First-principles data

r²SCAN gives Ni3 Sn2 in R$\bar{3}$m a calculated E$_g$ of 0.00 eV. HSE12 gives Ag1 In4 La5 in P4/mmm a calculated E$_g$ of 0.00 eV. HSE06+D3(BJ) gives a 2D form of Mo3 Re2 S10 in Cm (1 layer thick) a calculated E$_g$ of 0.62 eV. GGA-PBEsol gives the (100) surface of B5P2AsSb2 in C2 (11.5 Å film) a calculated E$_g$ of 0.30 eV. HSE gives the (11-20) surface of RhCoPt2 in R-3m (6.7 Å film) a calculated E$_g$ of 0.00 eV. r2SCANh predicts that InAl3Sb4 in P1 has a calculated E$_g$ of 1.69 eV. HSE predicts that a (101) film of Y5RuAg4 (about 10 Å thick (on the ordered crystal's own axes)) has a calculated E$_g$ of 0.00 eV. GGA-PBEsol predicts that the (010) surface of WIrRh in P21/m (10.8 Å film) has a calculated E$_g$ of 0.00 eV. HSE predicts that the (10-10) surface of Fe5Sn in P-3m1 (10.6 Å film) has a calculated E$_g$ of 0.00 eV. HISS gives the Ag1 Co1 H6 K2(11$\bar{2}$0) surface in P$\bar{3}$m1 (t$_{film}$ = 11.2 Å) a calculated E$_g$ of 3.66 eV. r²SCAN predicts that a thin (001)-oriented layer of Au5 Pd4 (slab thickness ca. 12 Å, Miller indices {100} in the underlying cubic lattice, Cu substitution at the outermost Au positions) has a calculated E$_g$ of 0.00 eV. TM predicts that a 2D form of Hf3 S2 Se1 Te3 in Cm (2-layer) has a calculated E$_g$ of 0.00 eV. HISS gives Ru1 Zn4 in I4/m a calculated E$_g$ of 0.00 eV. Measurements on bulk Si1 Ta2 (I4/mcm) find a band gap of 0 eV (metallic, no gap). HSE predicts that the Si1 Ta2(100) surface in I4/mcm (t$_{film}$ = 9.2 Å) has a calculated E$_g$ of 0.00 eV. HSE predicts that the (11-20) surface of CrV2MoN4 in P3m1 (6.8 Å film) has a calculated E$_g$ of 0.00 eV. HSE predicts that the Ag1 Rb1 S3(001) surface in C2/c (t$_{film}$ = 10.5 Å) has a calculated E$_g$ of 2.61 eV. r2SCAN+D3(BJ)-ATM gives vacancy-ordered double perovskite Rb2SnBr6 in Fm-3m a calculated E$_g$ of 1.62 eV. In the lab, bulk Hf1 Zr2 (phase not stated) shows a band gap of 0 eV (a metal, no gap). GGA-PBEsol gives the Hf1 Zr2(11$\bar{2}$0) surface in P6/mmm (t$_{film}$ = 9.9 Å) a calculated E$_g$ of 0.00 eV. LAK gives the (100) surface of Ge in P43212 (11.9 Å film, hydrogen-capped) a calculated E$_g$ of 1.58 eV. In the lab, bulk TiO2 (brookite, Pbca) shows a band gap of 3.0 eV. HSE gives the brookite TiO$_2$(010) surface (t$_{film}$ = 13.8 Å) a calculated E$_g$ of 3.82 eV. PBEsol+DMFT gives a 2D form of Cu2 Te3 Ti1 in P2$_1$/m (1 layer thick) a calculated E$_g$ of 0.00 eV. HSEsol predicts that the Nb2 Ru3 Ti1(10$\bar{1}$0) surface in P$\bar{3}$m1 (t$_{film}$ = 11.4 Å) has a calculated E$_g$ of 0.00 eV. HISS+SOC predicts that the (100) surface of LaSc2Al2 in P4/mbm (12.8 Å film) has a calculated E$_g$ of 0.00 eV. BEEF-vdW gives the (100) surface of TaNbWSi6 in Fmm2 (9.2 Å film) a calculated E$_g$ of 0.00 eV.